Simulation summary

Crystal; Theory; Remark; Hole barrier [eV]
amorphous Al2O3 with a Mn3W overlayer; r²SCAN with HSE06 band edges; "a learned potential made the glass; doubtful"; 4.187
amorphous ZrO2 with an AgW overlayer; r²SCAN with HSE06 band edges; "a learned potential made the glass; doubtful"; 4.016
amorphous HfO2 with a crystalline Mo3Os overlayer; r²SCAN with HSE06 band edges; "a learned potential made the glass; doubtful"; 3.815
oP10-CrB4 (100) deposited on orthorhombic BiInO3 (100); r²SCAN+rVV10 with HSE06 band edges; this method failed a lab check: a barrier's change between two metals on one substrate; 2.92
amorphous Si0.7Ga0.3O1.85/GaN; r²SCAN with hybrid band edges; a learned potential made the glass; 1.957
amorphous HfSiO4 with an In3Hf overlayer; r²SCAN with HSE06 band edges; "a learned potential made the glass; doubtful"; 4.514
amorphous Ca0.8Ta0.2O1.3/GaN; r²SCAN with hybrid band edges; a learned potential made the glass; 0.678
Al3La on amorphous HfO2; r²SCAN with HSE06 band edges; "a learned potential made the glass; doubtful"; 4.508
amorphous HfSiO4 with a crystalline OsTa overlayer, with 4.5 O/nm² at the interface; r²SCAN with HSE06 band edges; "a learned potential made the glass; doubtful"; 4.049
tetragonal MnAl (201) deposited on cubic CsPbF3 (110); r²SCAN+rVV10 with HSE06 band edges; this method failed a lab check: a barrier's change between two metals on one substrate; 0.70
Pm-3m LaPd3(100) on Fm-3m PbS(100); r²SCAN+rVV10 with HSE06 band edges; this method failed a lab check: a barrier's change between two metals on one substrate; 0.17
amorphous ZrO2 with a crystalline Nb overlayer, with 2 O/nm² at the interface; r²SCAN with HSE06 band edges; "a learned potential made the glass; doubtful"; 4.106